We ran LAK on r2SCAN geometries on an O atom (bonded to 2 In and 1 Ga; 3.63 Å from the defect) at an O vacancy holding one H (charge +1; as H on metal; the missing O was bonded to 2 In and 2 Zn; nearest metals Zn at 1.9 Å, In at 2.0 Å, In at 2.4 Å, Zn at 2.5 Å and Zn at 3.8 Å) in amorphous InGaZnO4 (remark: such values missed their lab check; a learned potential made the glass) and found that its quadrupole coupling C_Q of ¹⁷O is 3.91 MHz. When an O atom (bonded to 2 Ga and 1 Zn; 3.55 Å from the defect) at an O vacancy (charge 0; the missing O was bonded to 1 In and 2 Ga; nearest metals Ga at 1.6 Å, Ga at 1.6 Å, In at 2.7 Å, Ga at 3.2 Å and Zn at 3.3 Å) in amorphous oxide with a metal composition of In:Ga:Zn = 2:1:2 is calculated with HSE06 on r2SCAN geometries (remark: such values missed their lab check; a learned potential made the glass), the quadrupole coupling C_Q of ¹⁷O is 4.76 MHz. We ran r2SCAN on an O atom (bonded to 1 In, 1 Ga and 1 Zn at 1.86 to 2.12 Å) in amorphous oxide with a metal composition of In:Ga:Zn = 2:2:1 (defect-free, quenched sample 7) (remark: such values missed their lab check; a learned potential made the glass) and found that its quadrupole coupling C_Q of ¹⁷O is 4.05 MHz and its field-gradient asymmetry η is 0.58. When an O atom (neighbours Ga at 1.98 Å (which has 5 O), Ga at 2.04 Å (5 O), Zn at 2.11 Å (4 O), In at 2.15 Å (5 O); 2.53 Å from the defect) at an O vacancy holding one H (charge +1; as H on metal; the missing O was bonded to 1 In, 1 Ga and 1 Zn; nearest metals Zn at 1.7 Å, In at 2.1 Å, Ga at 2.5 Å, Ga at 3.0 Å and Zn at 3.6 Å) in amorphous oxide with a metal composition of In:Ga:Zn = 2:1:1 is calculated with HSE06 on r2SCAN geometries (remark: such values missed their lab check; a learned potential made the glass; includes a lasting rearrangement of the glass), the quadrupole coupling C_Q of ¹⁷O is 3.40 MHz and the field-gradient asymmetry η is 0.56. When an O atom (bonded to 3 In and 1 Zn; 3.61 Å from the defect) at interstitial H (charge -1; as H on metal; nearest metals Zn at 1.7 Å, Zn at 1.7 Å, Zn at 1.8 Å, In at 2.9 Å and Zn at 3.3 Å) in amorphous In-Ga-Zn oxide (In:Ga:Zn = 5:1:6) is calculated with r2SCAN (remark: such values missed their lab check; a learned potential made the glass; usually not the lowest form at this charge; includes a lasting rearrangement of the glass), the quadrupole coupling C_Q of ¹⁷O is 1.98 MHz and the field-gradient asymmetry η is 0.39. We ran HSE06 on r2SCAN geometries on an O atom (bonded to 1 In and 2 Ga; 3.18 Å from the defect) at an O vacancy (charge +2; the missing O was bonded to 3 Ga; nearest metals Ga at 1.9 Å, Ga at 1.9 Å, Ga at 2.4 Å, Zn at 2.7 Å and Zn at 3.1 Å) in amorphous oxide with a metal composition of In:Ga:Zn = 1:3:2 (remark: such values missed their lab check; a learned potential made the glass) and found that its quadrupole coupling C_Q of ¹⁷O is 5.96 MHz. We ran r2SCAN with semicore states on an O atom (bonded to 2 In and 2 Zn at 2.01 to 2.19 Å) in amorphous indium zinc oxide with an atomic In:Zn ratio of 1:1 (defect-free, quenched sample 1) (remark: such values missed their lab check; a learned potential made the glass) and found that its quadrupole coupling C_Q of ¹⁷O is 2.57 MHz. We ran r2SCAN on an O atom (bonded to 3 In; 3.52 Å from the defect) at an O vacancy (charge 0; the missing O was bonded to 4 In; nearest metals In at 1.6 Å, In at 1.8 Å, In at 2.4 Å, In at 2.5 Å and In at 3.7 Å) in amorphous In2O3 (remark: such values missed their lab check; a learned potential made the glass) and found that its quadrupole coupling C_Q of ¹⁷O is 4.22 MHz and its field-gradient asymmetry η is 0.55. When an O atom (bonded to 2 In and 2 Zn; 3.73 Å from the defect) at interstitial H (charge -1; as H on metal; nearest metals In at 1.8 Å, In at 2.1 Å, Zn at 2.6 Å, Ga at 3.1 Å and In at 3.2 Å) in amorphous In-Ga-Zn oxide (In:Ga:Zn = 3:1:2) is calculated with HSE06 on r2SCAN geometries (remark: such values missed their lab check; a learned potential made the glass; usually not the lowest form at this charge), the quadrupole coupling C_Q of ¹⁷O is 2.63 MHz.